Simulation summary

Formula; Symmetry; Case; Functional; Remark; Result
Nb8FeS9; P1; middle pair; PBEsol; -; density of states within about 0.4 eV of the Fermi level 0.553 states/eV per atom
Fe2ZnAl; P4/mmm, tetragonal; -; v2-sregTM; -; "density of states within about 0.4 eV of the Fermi level 0.606 states/eV per atom; spin polarisation near the Fermi level -48.90 %; largest spin moment on one atom 2.142 μB"
W3O8; P2/c, monoclinic; -; vdW-DF-cx; -; density of states within about 0.4 eV of the Fermi level 0.419 states/eV per atom
Mo2HfTaC2N2; C2/m, monoclinic; -; optPBE-vdW; -; density of states within about 0.4 eV of the Fermi level 0.455 states/eV per atom
La2CoPd3Ge4; P4mm, tetragonal; -; HSE06; -; density of states within about 0.4 eV of the Fermi level 0.473 states/eV per atom
TiIr2Ga; I4/mmm, tetragonal; neutral B_{i}, 32 atoms/cell; r²SCAN; -; density of states within about 0.4 eV of the Fermi level 0.262 states/eV per atom
ScPd9Ag2; P4/mmm, tetragonal; Au_{Ag}, 1 of 8 replaced; HSE06; -; density of states within about 0.4 eV of the Fermi level 0.615 states/eV per atom
TaV2Mn3; P4/mmm, tetragonal; -; AM05; -; density of states within about 0.4 eV of the Fermi level 0.534 states/eV per atom
rock-salt InSe; -; Sr_{In}, 1 of 16 replaced; HSE06; -; density of states within about 0.4 eV of the Fermi level 0.385 states/eV per atom
V7Zn; R-3m; neutral V vacancy (next to 7 V and 1 Zn), 32-atom cell; r2SCAN+D3(BJ)-ATM; -; density of states within about 0.4 eV of the Fermi level 1.144 states/eV per atom
Mg3Y3Ir2Al; P31m, trigonal; Ag_{Ir}, 1 of 6 replaced; PBEsol; -; density of states within about 0.4 eV of the Fermi level 0.660 states/eV per atom
Ru2CoCu; P-6m2, hexagonal; neutral Cu_{Co}, 36 atoms/cell; r²SCAN; -; "density of states within about 0.4 eV of the Fermi level 1.007 states/eV per atom; spin polarisation near the Fermi level 10.74 %; largest spin moment on one atom 1.763 μB"
TaNbRu3Co3; P-4m2; -; LDA; -; density of states within about 0.4 eV of the Fermi level 1.146 states/eV per atom
SmRh2; Fd-3m, cubic; Cu_{Rh}, Cu doping level: 25%; r²SCAN; -; "density of states within about 0.4 eV of the Fermi level 1.713 states/eV per atom; spin polarisation near the Fermi level 77.08 %; net spin moment of the cell 10.58 μB; largest spin moment on one atom 5.322 μB"
cubic Laves phase TaCo2; -; Rh_{Co}, 1 of 16 replaced; HSE06; doubtful: the cell isn't fully relaxed; "density of states within about 0.4 eV of the Fermi level 0.503 states/eV per atom; spin polarisation near the Fermi level 18.05 %; net spin moment of the cell 33.84 μB; largest spin moment on one atom 2.117 μB"
Ag9Cu9Al16In2; Cm, monoclinic; large pair separation; PBEsol; -; "density of states within about 0.4 eV of the Fermi level 0.307 states/eV per atom; interaction energy of the pair (negative for attraction) -0.158 eV"
SbP; P-1; neutral Sb-on-P antisite, 36-atom cell; rVV10; doubtful: the cells may differ in a second way, such as a distortion that only some of them made, so their differences needn't come from the stated change; density of states within about 0.4 eV of the Fermi level 0.192 states/eV per atom
Ir4Zn3Si; I4/mmm, tetragonal; -; optPBE-vdW; -; density of states within about 0.4 eV of the Fermi level 0.308 states/eV per atom
TiRu3RhAl3; P4mm; -; PBEsol; -; density of states within about 0.4 eV of the Fermi level 0.541 states/eV per atom
V5B2P; I4/mcm, tetragonal; neutral vanadium antisite on the P site, 32 atoms/cell; N12; -; density of states within about 0.4 eV of the Fermi level 0.551 states/eV per atom
MgScAu; P-62m, hexagonal; -; r2SCAN+SOC; -; density of states within about 0.4 eV of the Fermi level 0.738 states/eV per atom
Ta6V2Pd; Immm, orthorhombic; -; PBEsol; -; "density of states within about 0.4 eV of the Fermi level 0.977 states/eV per atom; energy of mixing from Ta8Pd and V8Pd in the I4/mmm structure 28.34 meV/atom"
ordered Sn0.2Ge0.6Si0.2; R3m, rhombohedral; -; HSE06; -; density of states within about 0.4 eV of the Fermi level 0.023 states/eV per atom
Ti10Ge7; P-31m, trigonal; Mn_{Ti} (site 2 of 3), 1 of 20 replaced; PBEsol; -; "density of states within about 0.4 eV of the Fermi level 0.708 states/eV per atom; spin polarisation near the Fermi level 2.73 %; net spin moment of the cell 1.472 μB; largest spin moment on one atom 1.735 μB"